DFT results

1. β-Si3N4(10-10) with 4.5 NH2 and 4.5 NH per nm², F atom (bonded to W; one of 6 alike) of intact adsorbed WF6, coverage 0.76 per nm²: r2SCAN ΔSCF on r2SCAN+rVV10 geometries (remark: not checked against measurements; a bond of the surface opens) F 1s CLS in the initial-state approximation, relative to F bonded to W in isolated WF6 molecules -3.33 eV